Simulation summary

compound & space group & method & energy of formation [eV/atom] \\
\hline
C28H40NiO2P2 & P-1 & r2SCAN+rVV10 & -0.14 \\
PtPd6Ca3B2 & R-3m & r2SCAN meta-GGA & -0.69 \\
TiMnCoSi & F-43m & r2SCAN meta-GGA & -0.54 \\
C20H20N4O6S2 & P-1 & r2SCAN+rVV10 & -0.28 \\